Calculated properties

When crystalline InAlP2 (P-4m2) with 3.4×10²⁰ cm⁻³ of C impurities at 3.12% In-site occupancy (ordered alloy, periodic array of neutral dopants, at the undoped r2SCAN lattice, site symmetry m, no spin-orbit coupling) is calculated with LAK on r²SCAN geometries (remark: not checked against measurements; another form is close in energy, and other methods may prefer it), the doping-induced shift ΔE of the lowest sublevel of the split CB edge for minority-spin electrons is 0.005 eV, the spectral weight, lowest split CBM level (minority spin) is 50 %, the doping-induced conduction-band-edge shift ΔEc for the second-lowest split component (minority spin) is 0.111 eV and the minority-spin spectral weight carried by the second-lowest level arising from the splitting of the conduction band minimum (CBM) is 30 %.